Formula; Symmetry; Case; Method; Remark; Result
Na6OTe2; Fm-3m; -; PBEsol; -; enthalpy of formation -0.96 eV per atom
Sc4HfCd; P4/mmm; -; PET-OMat-S (machine-learned potential); -; "elastic modulus C44 45.13 GPa; Hill-averaged Poisson ratio 0.336; isotropic aggregate V_P 4.086 km/s; speed of sound (shear waves, polycrystal) 2.032 km/s; Debye temperature derived from elastic moduli 237.5 K"
Hf5TiS6; P-62m; +1% biaxial strain in the (0001) plane; LDA; -; "average DOS within approximately ±0.4 eV of the Fermi level 0.165 states/eV per atom; energy difference ΔE with respect to the unstrained lattice 2.551 meV per atom; mean in-plane stress σ_∥ (positive = tensile) 2.692 GPa"
ScAlN2; R3m; under 16 GPa pressure; r2SCAN; -; ΔV/V -7.776 %
Cs2RbKF4; P2/m; lattice parameters set to Cs2RbTlF4 values; r2SCAN; -; calculated band-gap energy 6.19 eV
Hg2MnZnS2Se2; P1; -; r2SCAN; -; enthalpy of formation -0.59 eV per atom
BaAgGe; P4/nmm; -; PBEsol; -; "ρ_ab (phonon-limited, 300 K) 59.44 micro-ohm cm; phonon resistivity ρ_ph parallel to c at room temperature 418.5 micro-ohm cm; electron-phonon interaction constant lambda 0.752; electron mean free path at room temperature 2.603 nm"
TeO3; R-3c; -1.6% uniaxial strain along [0001]; r2SCAN; doubtful: two programs disagree under PBEsol; calculated minimum direct band gap 2.066 eV
Sr2ScTaO6; P4/mmm; on the lattice of Ba2ScTaO6; LDA; -; calculated minimum direct band gap 2.815 eV
GaB4As3PSb; P1; -; r2SCAN+rVV10+SOC; -; volume 15.5 Å3/atom
Sr3SnSe4; Pm-3m; -; PBE0; doubtful: it includes the strain energy of another functional's geometry; excess enthalpy over a mechanical mixture of Fm-3m SnSe and Fm-3m SrSe 41.84 meV per atom
Cu2HgSiSe2Te2; Fmm2; -; r2SCAN; -; "mass density 6.314 g/cm3; average nearest-neighbor distance 2.460 Å; lattice constant a 8.437 Å; b-axis lattice constant 8.489 Å; unit cell dimension c 11.29 Å; mean Hg-site bond distance (CN = 4) 2.789 Å"
RhPt3; P4/mmm; -; HSE06; doubtful; ⟨v_F⟩ 4.356 10⁵ m/s
In2SnPb; I-4m2; -1% uniaxial deformation along [010]; PET-OMAD-S (machine-learned potential); doubtful: it relaxed to a cell whose proportions differ from the given one's by over 8%; lowest optical phonon frequency at Γ (imaginary shown as negative) 45.20 1/cm
MgTi2Ir; Fm-3m; -; r2SCAN; -; enthalpy of formation -0.40 eV per atom
Ta5Au; C2/m; -; LDA; -; calculated band-gap energy 0.00 eV